Simulation summary

LiAc2WO6 (P21/c) was studied in HSE06, where its calculated band-gap energy equals 1.60 eV.
BaLuCuSe2S (Cmcm) was studied in r²SCAN, where its DOS-weighted average of E − E_VBM over occupied Cu 3d states equals -1.87 eV, its number of 4p electrons per selenium atom in filled states equals 5.0, its DOS-weighted average of E − E_VBM over occupied Se 4p states equals -2.63 eV, its number of 3p electrons per sulfur atom in filled states equals 5.0 and its DOS-weighted average of E − E_VBM over occupied S 3p states equals -3.53 eV.
SnGeF6 (C2/c) was studied in r²SCAN, where its E_form equals -2.58 eV per atom.
Nb6PtSn (Pm-3) was studied in r²SCAN, where its Nb atomic magnetic moment μ(Nb) equals 0.11 μB and its Pt atomic magnetic moment μ(Pt) equals 0.13 μB.
U3Ni5Al19 (Cmcm) was studied in r²SCAN, where its E_form equals -0.43 eV per atom.
Sc5CN4 (I4/m) was studied in r²SCAN, where its closest Sc–N contact distance equals 2.23 Å and its closest Sc–C contact distance equals 2.25 Å.
Within r²SCAN, Na4Tl3CoO8 (R-3m) is found to have a closest Co–O contact distance of 2.00 Å, a closest Tl–O contact distance of 2.27 Å and a closest Na–O contact distance of 2.37 Å.
C24H32Lu2O22 (P-1) was studied in HSE06, where its calculated lowest direct bandgap equals 4.23 eV and its calculated band gap in the presence of spin-orbit coupling equals 4.17 eV.
Within r²SCAN, RbLa(SO4)2 (P2/c) is found to have a size of the La NMR quadrupolar coupling C_Q of 34.2 MHz, a frequency of the uppermost La NQR line of 6.95 MHz, a V_zz(S) of -3.00 ×10²¹ V/m², an EFG asymmetry (S) of 0.94, a size of the S NMR quadrupolar coupling C_Q of 5.04 MHz and a frequency of the uppermost S NQR line of 2.87 MHz.
Sr3Ni2PuO9 (P-3m1) was studied in r2SCAN+U, where its E_form equals -2.38 eV per atom.
ZnGa2TeO6 (C2/c) was studied in r²SCAN, where its average Bader volume of Zn equals 9.2 Å^3, its average Bader volume of Ga equals 8.7 Å^3, its average Bader volume of Te equals 14.7 Å^3 and its average Bader volume of O equals 13.2 Å^3.
Within r2SCAN+rVV10, CsBr2 (I4/mmm) is found to have a number of 5p electrons per cesium atom in filled states of 6.0, a DOS-weighted average of E − E_VBM over occupied Cs 5p states of -6.77 eV, a number of 4p electrons per bromine atom in filled states of 5.4 and a DOS-weighted average of E − E_VBM over occupied Br 4p states of -1.37 eV.
Within r²SCAN, Sc3Co2Ru (P4/mmm) is found to have a worst-axis ρ_0λ of 30.2 ×10⁻¹⁶ Ω m².
Sr2CaTe3 (Immm) was studied in r2SCAN+rVV10, where its hull distance equals 10 meV atom⁻¹, its crystal binding energy relative to isolated atoms equals 4.26 eV per atom, its volumetric mass density equals 4.68 g/cc and its spin-orbit-corrected formation energy per atom equals -1.983 eV per atom.
Within r²SCAN, Ti6Pd5Al (Immm) is found to have an E_form of -0.53 eV per atom.
Within r2SCAN+rVV10, Ca12P6N (R-3) is found to have a closest Ca–N contact distance of 2.50 Å and a closest Ca–P contact distance of 2.78 Å.
Within r²SCAN, LaPt2In (R-3m) is found to have a ħω_p of 5.28 eV, a Fermi-surface rms average of v_F of 6.82 ×10⁵ m/s, a λ × ρ_0 of 13.2 ×10⁻¹⁶ Ω m², a ħω_p,min of 3.89 eV, a maximum plasma frequency of 5.85 eV and a resistivity scaling figure of merit ρλ for the best axis of 11.2 ×10⁻¹⁶ Ω m².
Within r²SCAN, LiThAsO (P4/nmm) is found to have an in-plane (ab) hole effective mass of 0.26 m_0 and a c-axis hole effective mass of 1.0 m_0.
Ta2VC2 (R-3m) was studied in r²SCAN, where its bulk modulus equals 271 GPa.
Within r²SCAN, ZrCoPt2 (P4/mmm) is found to have an E_form of -0.81 eV per atom.
Tl2CdBr8 (C2/m) was studied in r2SCAN+rVV10, where its electron mass parallel to the a-axis equals 0.28 m_0, its electron effective mass along b equals 0.41 m_0 and its out-of-plane (⊥ ab) electron effective mass m* equals 0.77 m_0.
Within r²SCAN, CuZnSb2 (P-3m1) is found to have a R at λ = 450 nm of 65 %, a R at λ = 550 nm of 65 %, a R at λ = 633 nm of 72 % and a R at λ = 650 nm of 74 %.
Within r²SCAN, Sr2Pd3Sn4 (Fmmm) is found to have an optical dielectric constant (real part, 633 nm) of -5.5 and an imaginary permittivity ε″ at 633 nm of 22.
Within r²SCAN, LiRhTeO6 (P-31c) is found to have a closest Te–O contact distance of 1.94 Å, a closest Rh–O contact distance of 1.96 Å and a closest Li–O contact distance of 2.21 Å.